DFT results

formula & method & magnitude of e²qQ/h at the Cr site [MHz] & highest nuclear quadrupole resonance frequency of chromium [MHz] \\
\hline
tetragonal strontium chromite & r2SCAN+U & 11.8 & 5.88 \\